Calculated properties

| crystal | space group | theory | CBM effective mass [m_e] |
|---|---|---|---|
| RbSbTe2 | R3m, No. 160 | vdW-DF2 | 0.14 |